Calculated properties

At the r2SCAN+rVV10 level, Sr4NTe2 (I4/mmm) shows a shortest Sr–N distance of 2.56 Å and a shortest Sr–Te distance of 3.33 Å. According to r2SCAN+rVV10, YSbS3 (P21/m) has a shortest Sb–S distance of 2.49 Å and a shortest Y–S distance of 2.73 Å. According to r2SCAN+rVV10, tetragonal Br4 Cs1 Ge1 Tl1 (#107) has a shortest Ge–Br distance of 2.60 Å, a shortest Tl–Br distance of 3.14 Å and a shortest Cs–Br distance of 3.45 Å. At the DFT (r2SCAN) level, orthorhombic Au3 P1 (#59) shows a shortest Au–P distance of 2.52 Å. At the DFT (r2SCAN) level, hexagonal Au1 In3 Pd2 Y3 (#189) shows a shortest Au–In distance of 2.83 Å, a shortest Pd–In distance of 2.87 Å and a shortest Y–Pd distance of 3.03 Å. According to r2SCAN+rVV10, rhombohedral Be1 Cl6 K2 Sn1 (#146) has a shortest Be–Cl distance of 1.93 Å, a shortest Sn–Cl distance of 2.52 Å and a shortest K–Cl distance of 3.09 Å. At the r2SCAN+U level, monoclinic Cr1 F6 Sr1 (#12) shows a shortest Cr–F distance of 1.81 Å and a shortest Sr–F distance of 2.62 Å. According to r2SCAN+U, triclinic K1 O16 Ti8 (#2) has a shortest Ti–O distance of 1.91 Å and a shortest K–O distance of 2.99 Å.